Calculated properties

NbZr₂HfN₄ (R3̄m), substitutional C on the N site (next to 3 Hf and 3 Zr), 6.25% C substitution by PBEsol => density of states within about 0.4 eV of the Fermi level 0.318 states/eV per atom
GaZr₂N (P6₃/mmc), neutral Ga self-interstitial, simulation box of 32 atoms by r2SCAN => density of states within about 0.4 eV of the Fermi level 0.360 states/eV per atom
MoW₂NbS₈ (Pmm2) by PBEsol => density of states within about 0.4 eV of the Fermi level 0.292 states/eV per atom
BaAgZn2Ga (C2) by MS1 => density of states within about 0.4 eV of the Fermi level 0.494 states/eV per atom
Ga₂InN₂As (Imm2), neutral vacancy on the Ga sublattice (next to 2 N), simulation box of 30 atoms by PBEsol => density of states within about 0.4 eV of the Fermi level 0.091 states/eV per atom
MnPdNi4 (P4mm) by MS-B86bl => density of states within about 0.4 eV of the Fermi level 0.870 states/eV per atom, spin polarisation near the Fermi level -54.53 %, largest spin moment on one atom 3.783 μB
Hf2ZrIrAu2Al3 (Amm2), Nb substituting for Zr, 1 in 4 by optB86b-vdW => density of states within about 0.4 eV of the Fermi level 0.545 states/eV per atom
Au₂In₃P₅ (C2/m) by PBEsol => density of states within about 0.4 eV of the Fermi level 0.449 states/eV per atom
Ti6CoGa2 (P-62m) by LDA => density of states within about 0.4 eV of the Fermi level 1.158 states/eV per atom, shear modulus (Hill average) 64.88 GPa, Young's modulus (Hill average) 169.6 GPa, elastic constant C11 242.2 GPa, elastic constant C12 118.1 GPa, elastic constant C13 95.58 GPa
BiGaSn₂In₄ (P4̄m2) by GAM => density of states within about 0.4 eV of the Fermi level 0.497 states/eV per atom
Ti2NbNi3Cu3Al3 (Imm2) by BLYP => density of states within about 0.4 eV of the Fermi level 0.395 states/eV per atom
Al₆CuPt₂ (Immm), neutral Al antisite on the Cu site, simulation box of 36 atoms by LDA (remark: doubtful) => density of states within about 0.4 eV of the Fermi level 0.382 states/eV per atom
Mg15Sc (P-6m2), neutral Mg vacancy (site 5 of 5), 48-atom cell by LDA => density of states within about 0.4 eV of the Fermi level 0.451 states/eV per atom
Ti3TaC2 (R-3m), Ge substituting for C (next to 6 Ti), 1 in 8 by PBEsol => density of states within about 0.4 eV of the Fermi level 0.690 states/eV per atom
In₆Ni₃Pd (P3m1) by vdW-DF3-opt2 => density of states within about 0.4 eV of the Fermi level 0.337 states/eV per atom
Hf₃GeCN (P3̄m1), substitutional Al on the Ge site, 1/6 substitution by PBEsol => density of states within about 0.4 eV of the Fermi level 0.289 states/eV per atom
double perovskite OsNiBa₂O₆, substitutional Rb on the Ba site, 1/8 substitution by PBEsol => density of states within about 0.4 eV of the Fermi level 0.554 states/eV per atom, spin polarisation near the Fermi level 27.70 %, net spin moment of the cell 13.83 μB, largest spin moment on one atom 1.582 μB
RhPt2Cu8 (C2/m), neutral Rh-on-Cu antisite (site 4 of 4), 33-atom cell by PBEsol => density of states within about 0.4 eV of the Fermi level 0.680 states/eV per atom
Ni₉TiSb₂ (P4/mmm), neutral vacancy on the Ni sublattice (site 4 of 4), simulation box of 48 atoms by HISS => density of states within about 0.4 eV of the Fermi level 0.386 states/eV per atom
TaSiC2 (P-4m2), Nb substituting for Ta, 1 in 8 by HSE06 => density of states within about 0.4 eV of the Fermi level 0.207 states/eV per atom
Pd₃Ir₂ (R3̄m), substitutional Au on the Pd site (next to 3 Ir and 9 Pd), 1/21 substitution by r2SCAN => density of states within about 0.4 eV of the Fermi level 1.176 states/eV per atom
TiW (R3), Nb substituting for Ti (12-fold site), 1 in 16 by HSE06 => density of states within about 0.4 eV of the Fermi level 0.603 states/eV per atom
Ta5VRhNi (Pmm2) by r2SCAN => density of states within about 0.4 eV of the Fermi level 0.814 states/eV per atom, shear modulus (Hill average) 105.6 GPa, Young's modulus (Hill average) 273.7 GPa, energy of mixing from V6RhNi and Ta6RhNi in the Pm-3 structure 25.27 meV/atom, Poisson's ratio (Hill average) 0.296, longitudinal speed of sound in a polycrystal 5.020 km/s
Bi₂SnBa₂ (P4/mbm) by rev-vdW-DF2 => density of states within about 0.4 eV of the Fermi level 0.486 states/eV per atom